DFT results

Within PBEsol, Pt2Si3(0001) (space group P63/mmc) (18.2 Å thick film) is found to have a near-Fermi-level density of states (DOS, window half-width ≈ 0.2 eV) of 0.316 states/eV per atom. Within PET-OMat-S (machine-learned potential), CoNiSi(010) (space group Pnma) (5.5 Å thick film) is found to have a γ_surf of 2.3 J/m^2. Within PBEsol, the (100) surface of BiAs (space group C2/m) (3.6 Å film) is found to have a γ_surf of 0.3 J/m^2. GaAl4P5 (space group Imm2) was studied in PBEsol, where its formation enthalpy equals -0.5 eV per atom. Within PBE, bcc In(111) (5.5 Å thick film) is found to have an avg. NN distance r_NN of 3.192 Å, a slab thickness between the outermost nuclei of 3.206 Å and a minimum nearest-neighbour distance of 3.114 Å. Within PET-OMat-S (machine-learned potential), Mn3FeCo4B4 (space group Amm2) is found to have a transverse sound velocity v_t of the polycrystalline aggregate of 4.011 km/s and an elastic Debye temperature θ_D of 641.7 K. SnSi2O6 (space group C2) was studied in rigid-ion Morse (force field), where its volume per atom equals 15 Å³ per atom. The V_Hf^{×} defect in HfTiSi4 (space group F222) (supercell size: 36 atoms, reference: pure elements) was studied in PBE (remark: doubtful: it includes the strain energy of another functional's geometry), where its defect formation energy equals 3.7 eV. Within PBEsol, SbO2F (space group P42/mmc) is found to have a volume per atom of 15 Å³ per atom. Within r2SCAN, HfVS4 (space group P2/m) is found to have a net magnetization of 0.2 Bohr magnetons per atom. Within HSE06@PBE, β-Ge3N4 (space group P63/m) is found to have a calculated band-gap energy of 3.7 eV. Within rSCAN, Si3GeC2(010) (space group Cc) (15.1 Å thick film) is found to have a work function Φ of 5.1 eV. The Hf_Zr defect in ZrWC (space group P3m1) (1 in every 9 substituted) was studied in PBE, where its near-Fermi-level density of states (DOS, window half-width ≈ 0.4 eV) equals 0.539 states/eV per atom. Within r2SCAN, InGa5N6 (space group P3m1) is found to have a calculated width of the largest electronic gap close to E_F of 1.186 eV and a calculated E_gap (HOMO-LUMO) of 1.186 eV. Within PBEsol, ZrTiNbN3(010) (space group Imm2) (6.6 Å thick film) is found to have a work function Φ of 2.7 eV. Within PBE, CoFe(11-20) (space group P-6m2) (8.6 Å thick film) (remark: doubtful) is found to have a near-Fermi-level density of states (DOS, window half-width ≈ 0.2 eV) of 2.447 states/eV per atom. Within PBEsol, the (010) surface of PdAg2ZnAl4 (space group Amm2) (4.5 Å film) is found to have a near-Fermi-level density of states (DOS, window half-width ≈ 0.2 eV) of 0.517 states/eV per atom. Within PBEsol, Cu2GaAlO4(10-10) (space group P-3m1) (7.6 Å thick film) is found to have a γ_surf of 0.9 J/m^2. Within HSE06, orthorhombic CoTe2 (space group Pnnm) is found to have a net magnetization of 0.3 Bohr magnetons per atom. The C_N defect (site 3 of 3) in Hf3Ti2N5 (space group Immm) (20% C substitution) was studied in PBE, where its near-Fermi-level density of states (DOS, window half-width ≈ 0.4 eV) equals 0.349 states/eV per atom. Within PBE, SrPbZrTiO6 (space group Pmm2) (remark: doubtful: the cell and its end members may not have kept one structure) is found to have a mixing energy relative to Pb2ZrTiO6 and Sr2ZrTiO6 in the P4mm structure of 2.366 meV/atom. The (10-10) surface of Sc2AlN3 (space group P-3m1) (5.4 Å film) was studied in PBE, where its electron affinity χ equals 3.1 eV. Within LDA, an ultrathin sheet of 3R-WS2 (space group R3m) (number of layers: 2) (remark: doubtful) is found to have an electron affinity χ of 4.1 eV. Within LDA, an ultrathin sheet of Sn3S5Se (space group Cm) (1-layer) (remark: doubtful) is found to have an electron affinity χ of 5.3 eV.